According to r²SCAN, the (023) face of MgO3Sn (No. 63) (remark: perhaps lowered by a distortion) has a surface energy of 1.30 J/m2.

At the r²SCAN level, the (20-23) face of PdSiTh (No. 186) shows a surface energy of 1.52 J/m2.

According to r²SCAN, the (10-1) face of C4Nb4Ta (No. 8) has a surface energy of 2.09 J/m2.

At the r²SCAN level, the (310) surface of Ca4GeSiO8 (F-43m) shows a surface energy of 0.97 J/m2.

At the r²SCAN level, the (112) face of CoPtTi (No. 107) shows a surface energy of 2.03 J/m2.

According to r²SCAN, the (101) face of tetragonal tungsten bronze Ba3Nb5O15 has a surface energy of 1.03 J/m2.

According to r²SCAN, the (0001) surface of Bi4As2Se3 (P-3m1) has a surface energy of 0.09 J/m2.

At the r2SCAN+U level, the (101) face of Ca2MoO6Ta (No. 11) shows a surface energy of 1.51 J/m2.